DFT results

N,N'-dimethylacetamidine adsorbed on α-cristobalite SiO2(101) with 4.9 single silanols per nm², coverage 0.61 per nm², intact by HSE06-D3//r2SCAN+rVV10 (remark: the same calculation in r2SCAN+rVV10 missed its lab check; at best metastable, as a reacted form is lower in r2SCAN+rVV10) -> adsorption energy E_ads (negative = exothermic) -1.23 eV
MoO2Br2 adsorbed on Mo(110) with a precoverage of 10.7 NH nm⁻², 1.12 nm² cell by optB88-vdW//rev-vdW-DF2 (remark: the same calculation in rev-vdW-DF2 missed its lab check on clean surfaces; the layer rearranges into a higher form than its reference, and a lower one may exist) -> E_ads (negative if bound) -2.88 eV
HfI4 on fluorinated alpha-Al2O3(0001) with 15.3 bridge-bonded F per nm², coverage 0.73 per nm², intact by r2SCAN+rVV10 (remark: not checked against measurements) -> adsorption energy E_ads (negative = exothermic) -0.46 eV
GaMe3 adsorbed on Si(100)-(2×1), with one Cl on each dimer atom, coverage 0.85 per nm², intact by RPA+rSE@PBEsol//r2SCAN+rVV10 (remark: not checked against measurements; at best metastable, as a reacted form is lower in r2SCAN+rVV10) -> adsorption energy E_ads (negative = exothermic) -0.37 eV
WCl6 adsorbed on hydroxylated monoclinic HfO2(-111) with 2.3 × 10¹⁴ terminal and 2.3 × 10¹⁴ bridging OH per cm², coverage 0.76 per nm², intact by RPBE-D3//r2SCAN+rVV10 (remark: not checked against measurements; at best metastable, as a reacted form is lower in r2SCAN+rVV10; a bond of the surface opens) -> adsorption energy E_ads (negative = exothermic) -0.66 eV
tBuOH adsorbed on Si0.5Ge0.5(100)-(2×1), with one H on each dimer atom, coverage 0.82 per nm², intact by RPBE-D3//r2SCAN+rVV10 (remark: not checked against measurements; one random arrangement of the alloy; at best metastable, as a reacted form is lower in r2SCAN+rVV10) -> adsorption energy E_ads (negative = exothermic) -0.31 eV
BH3 adsorption complex on fully NH-terminated TiN(111), the NH sitting in the following N layer positions, coverage 1.08 per nm², intact by r2SCAN+rVV10 (remark: not checked against measurements; an idealized termination; counts from the monomer, though the vapour can be largely dimers; a bond of the surface opens) -> adsorption energy E_ads (negative = exothermic) -1.35 eV
Ru(dmpd)2 adsorbed on Ru(10-11), dmpd: 2,4-dimethylpentadienyl by RPBE//rev-vdW-DF2 (remark: the same calculation in rev-vdW-DF2 missed its lab check) -> E_ads (negative if bound) 1.05 eV, formation energy referenced to solid Ru and gas-phase CH4 and H2 17.28 eV
Ir(211) with adsorbed CF4 by RPBE//rev-vdW-DF2 (remark: the same calculation in rev-vdW-DF2 missed its lab check) -> E_ads (negative if bound) 0.09 eV, energy of formation from HF(g), CH4(g) and H2(g) 3.06 eV
SiH2F2 adsorbed on Si-terminated MnP-type RhSi(011) (axes b < a < c) by rev-vdW-DF2 (remark: this method missed its lab check; some starts fell apart, so it may be short-lived) -> E_ads (negative if bound) -0.54 eV, energy of formation from HF(g), SiH4(g) and H2(g) -3.02 eV
monomeric TMA on germanium(100)-(2×1) with one Cl atom on each dimer atom, coverage 0.78 per nm², intact by r2SCAN+rVV10 in VASP (remark: not checked against measurements; counts from the monomer, though the vapour can be largely dimers; at best metastable, as a reacted form is lower in r2SCAN+rVV10) -> adsorption energy E_ads (negative = exothermic) -0.40 eV
3-hexyne adsorbed on bare Cu(111), coverage 0.67 per nm², intact by rev-vdW-DF2 (remark: the same calculation in r2SCAN+rVV10 missed its lab check) -> adsorption energy E_ads (negative = exothermic) -1.52 eV